{"formula": "rock-salt SrSe", "sg": "Fm-3m", "xc": "HSE06, on the structure from r²SCAN, of the electrons alone, at long wavelengths", "n (HSE06)": 2.154, "HSE06-calculated refractive-index anisotropy Δn": 0.000, "measured": "refractive index 2.22 (at 589 nm)"}